HSE06-D3//r2SCAN+rVV10 predicts that amorphous SiO2 with 4.1 F per nm², with adsorbed RuO4 (undissociated, 0.69 molecules/nm²) (remark: not checked against measurements; one small patch, and a learned potential made the glass; the surface is metastable, as it has a lower form) has an adsorption energy (negative if bound) of -0.61 eV.

rev-vdW-DF2//r2SCAN+rVV10 predicts that PH3/monolayer WS2, freestanding (undissociated, 0.72 molecules/nm²) (remark: not checked against measurements) has an adsorption energy (negative if bound) of -0.18 eV.

RPBE-D3//r2SCAN+rVV10 gives WF6 adsorbed on fluorinated bixbyite Y2O3(111) with 3.1 bridging F per nm² (undissociated, 0.52 molecules/nm²) (remark: not checked against measurements) an adsorption energy (negative if bound) of -1.60 eV.

HSE06-D3//r2SCAN+rVV10 gives SiMe2Cl2 adsorbed on Si(100)-(2×1), with one OH and one H on each dimer, and every OH on the same side of the row (coverage 0.85 per nm², intact) (remark: not checked against measurements) an adsorption energy (negative if bound) of -0.50 eV.

rev-vdW-DF2//r2SCAN+rVV10 predicts that adsorption structure of H2S on bare, non-hydroxylated α-MoO3(010) (undissociated, 0.77 molecules/nm²) (remark: not checked against measurements) has an adsorption energy (negative if bound) of -0.19 eV.

RPBE//rev-vdW-DF2 gives Cu(hfac)2 adsorbed on Al-terminated θ-CuAl2(001) (hfac: hexafluoroacetylacetonate) (remark: the same calculation in rev-vdW-DF2 missed its lab check) an adsorption energy (negative if bound) of -3.28 eV and a formation energy (against Cu(s), H2O(g), CH4(g), HF(g) and H2(g)) of 20.37 eV.

HSE06-D3//r2SCAN+rVV10 predicts that SiH2(NMe2)2 adsorbed on bare monoclinic ZrO2(-111) (undissociated, 0.75 molecules/nm²) (remark: not checked against measurements) has an adsorption energy (negative if bound) of -2.48 eV.

optB88-vdW//rev-vdW-DF2 gives MoH2Cp2 adsorbed on Mo(110) precovered with 4.6 NH per nm² (1.75 nm² of surface per periodic cell) (remark: the same calculation in rev-vdW-DF2 missed its lab check on clean surfaces) an adsorption energy (negative if bound) of -3.69 eV.